Computed values

[HSE06+D3(BJ)] ZrSnS3Se in Cm, neutral Zr vacancy (V_Zr), periodic cell with 36 atoms: calculated largest gap near EF = 0.945 eV, calculated energy separation between the highest filled and lowest empty states = 0.945 eV
[GW (G₀W₀@r2SCAN)] lithium yttrium sulfide LiYS2 in I41/amd: calculated largest gap near EF = 3.420 eV, calculated energy separation between the highest filled and lowest empty states = 3.420 eV
[DD-r2SCANH] BiAlB2O6 in C2: calculated largest gap near EF = 7.298 eV, calculated energy separation between the highest filled and lowest empty states = 7.298 eV
[PBEsol+U] scheelite-type UGeO4 (remark: doubtful): calculated largest gap near EF = 1.270 eV
[BEEF-vdW] ordered Sn0.1Si0.9 in Cm: calculated largest gap near EF = 0.383 eV, calculated energy separation between the highest filled and lowest empty states = 0.383 eV
[HSE] In3Al4As4Sb3 in P1: calculated largest gap near EF = 0.293 eV, calculated energy separation between the highest filled and lowest empty states = 0.293 eV
[DD-r2SCANH] rubidium lithium vanadium sulfide Rb2LiVS4 in Fddd, Sn incorporated on the vanadium sublattice (Sn_V), sublattice concentration 1/4 (remark: doubtful: the run may have ended in a false, metastable or unconverged electronic or spin state): calculated largest gap near EF = 2.603 eV, net magnetic moment of the simulation cell (spin only) = 0.000 μB, largest single-site spin moment (m_max) = 0.173 μB
[HSE] potassium sodium copper phosphide KNa2Cu3P2 in R-3m, Mg incorporated on the Na sublattice (Mg_Na), sublattice concentration 1/8: calculated largest gap near EF = 0.753 eV, calculated energy separation between the highest filled and lowest empty states = 0.000 eV